Simulation summary

* TiWNi2Si2 in P21/m, at 2.5 GPa: r2SCAN meta-GGA cell length a 6.064 Å, b 3.609 Å, c 6.905 Å, theoretical density 8.909 g/cc, avg. NN distance rNN 2.359 Å, shortest W–neighbor distance in the first coordination shell 2.550 Å
* In1 Ru2 Y3 in No. 123: HSE06 hybrid DFT C33 127.8 GPa, C44 47.48 GPa, Poisson's ratio νH in the Hill approximation 0.272, longitudinal wave velocity of the polycrystalline aggregate 4.606 km s⁻¹, transverse elastic wave velocity in the polycrystal 2.577 km s⁻¹, elastic-constant Debye temperature TD 305.6 K